Q: What does PBEsol give for orthorhombic WCo5 in Cmmm, orthorhombic (remark: doubtful)?
A: The largest spin moment on one atom is 0.987 μB.

Task: estimate the rVV10 result for a sheet of CrSCl (two layers, parallel, Cl over Cl).
Answer: largest spin moment on one atom 2.827 μB and binding energy of the two layers 0.310 J/m²

Task: estimate the HSE06 result for tetragonal Zn2VSe2S2 in P-4, tetragonal ((2,2) superlattice).
Answer: largest spin moment on one atom 1.195 μB

Q: What does TASK give for HoCsSe2 in R-3m?
A: The largest spin moment on one atom is 3.753 μB.

Task: estimate the HSEsol result for tetragonal EuHCl in P4/nmm, tetragonal.
Answer: largest spin moment on one atom 6.719 μB

Q: What does PBEsol give for CsTbS2 in R-3m?
A: The largest spin moment on one atom is 5.772 μB.

Q: What does PBEsol+SOC give for YErPd2As2P2 in P4mm (1 + 1 superlattice)?
A: The largest spin moment on one atom is 2.383 μB and the largest orbital moment on one atom, in size is 3.229 μB.

Task: estimate the PBE0-1/3 result for LaCmBr6 in P-6.
Answer: largest spin moment on one atom 6.779 μB

Task: estimate the r2SCAN result for LaGdTa2O8 in P-1 (2 + 2 superlattice).
Answer: largest spin moment on one atom 6.752 μB

Task: estimate the HSE06 result for cubic CoNi3S4 in P-43m, cubic (remark: doubtful).
Answer: largest spin moment on one atom 2.174 μB

Q: What does rSCAN give for Sr2MnZnO2Se2 in P3m1?
A: The largest spin moment on one atom is 4.265 μB.

Task: estimate the HSE06 result for tetragonal CeCuOS in P4/nmm, tetragonal.
Answer: largest spin moment on one atom 0.958 μB